| formula | symmetry | system | functional | remark | result |
|---|---|---|---|---|---|
| silicon carbide | #216 | γ-line for a rigid shift of 1/6[11-2] on the (111) plane, glide set, 3% tensile strain normal to the slip plane, including the work done against the constant normal stress | LDA on r²SCAN geometries | not checked against measurements | unstable stacking fault energy (relaxed only along the normal) 2784 mJ/m²; fault energy after the whole slip (relaxed only along the normal) -25.6 mJ/m² |
| gallium antimonide | #216 | γ-line for a rigid shift of 1/2[1-10] on the (111) plane, shuffle-set slip, 10×10²⁰ conduction electrons per cubic centimeter | HSE06 on r²SCAN geometries | not checked against measurements; the cell has little or no gap | unstable stacking fault energy (relaxed only along the normal) 768 mJ/m² |
| CuAu intermetallic | #123 | γ-line for a rigid shift of 1/2[10-1] on the (111) plane | RPBE on r²SCAN geometries | not checked against measurements | unstable stacking fault energy (also relaxed sideways) 171 mJ/m² |
| TiAl | P4/mmm | slip by 1/6[11-2] on (111), under 3% compressive strain along the plane's normal, counting the work against that constant stress | PBEsol on r²SCAN geometries | not checked against measurements | unstable stacking fault energy (relaxed only along the normal) 404 mJ/m²; fault energy after the whole slip (relaxed only along the normal) 163 mJ/m² |
| tantalum phosphide | #109 | slip on (010) with slip vector [100], interplanar spacing 1.66 Å at the slip plane | RPBE on r²SCAN geometries | not checked against measurements | unstable stacking fault energy (also relaxed sideways) 2290 mJ/m² |
| zirconium | #194 | γ-line for a rigid shift of 1/3[1-100] on the (0001) plane, 3% out-of-plane compression, with work against the resulting constant stress counted in the energy | PBEsol on r²SCAN geometries | not checked against measurements | unstable stacking fault energy (relaxed only along the normal) 249 mJ/m²; fault energy after the whole slip (relaxed only along the normal) 199 mJ/m² |
| zinc telluride | #216 | γ-line for a rigid shift of 1/2[1-10] on the (111) plane, shuffle plane, p-type with a carrier density of 10×10²⁰ cm⁻³ | HSE06 on r²SCAN geometries | not checked against measurements | unstable stacking fault energy (relaxed only along the normal) 694 mJ/m² |
| boron nitride | #216 | γ-line for a rigid shift of 1/2[1-10] on the (111) plane, shuffle-set slip, 2×10²⁰ conduction electrons per cubic centimeter | HSE06 on r²SCAN geometries | not checked against measurements | unstable stacking fault energy (also relaxed sideways) 7139 mJ/m² |
| zirconium disilicide | #63 | slip on (001) with slip vector [100], slip cut through an interlayer gap of 1.83 Å, lattice constants b > a > c | LDA on r²SCAN geometries | not checked against measurements | unstable stacking fault energy (relaxed only along the normal) 2105 mJ/m² |
| indium antimonide | #216 | γ-line for a rigid shift of 1/2[1-10] on the (110) plane | PBEsol on r²SCAN geometries | not checked against measurements | unstable stacking fault energy (relaxed only along the normal) 700 mJ/m² |
| germanium | #227 | γ-line for a rigid shift of 1/2[1-10] on the (111) plane, shuffle-set slip, 10×10²⁰ conduction electrons per cubic centimeter | PBEsol on r²SCAN geometries | not checked against measurements | unstable stacking fault energy (relaxed only along the normal) 957 mJ/m² |
| InAs | F-43m | slip by 1/2[1-10] on (111), in the shuffle set, with 10×10²⁰ free holes per cm³ | PBEsol on r²SCAN geometries | not checked against measurements | unstable stacking fault energy (relaxed only along the normal) 713 mJ/m² |
| AlP | F-43m | slip by 1/2[1-10] on (110) | r2SCAN | not checked against measurements | unstable stacking fault energy (relaxed only along the normal) 1791 mJ/m²; fraction of the slip at the energy's maximum (relaxed only along the normal) 0.5; greatest restoring stress (relaxed only along the normal) 15.33 GPa |
| zinc sulphide | #216 | γ-line for a rigid shift of 1/6[11-2] on the (111) plane, twinning-type slip in the glide set, adjacent to an intrinsic stacking fault | HSE06 on r²SCAN geometries | not checked against measurements | unstable stacking fault energy (relaxed only along the normal, relative to the perfect crystal) 772 mJ/m²; fault energy after the whole slip (relaxed only along the normal, relative to the perfect crystal) 4.2 mJ/m² |
| boron arsenide | #216 | γ-line for a rigid shift of 1/2[1-10] on the (111) plane, shuffle-set slip, 2×10²⁰ conduction electrons per cubic centimeter | LDA on r²SCAN geometries | not checked against measurements | unstable stacking fault energy (relaxed only along the normal) 2934 mJ/m² |
| Os | P63/mmc | slip by 1/3[-12-10] on (10-10), under 2% tensile biaxial strain in the plane | LDA on r²SCAN geometries | not checked against measurements | unstable stacking fault energy (relaxed only along the normal) 1777 mJ/m² |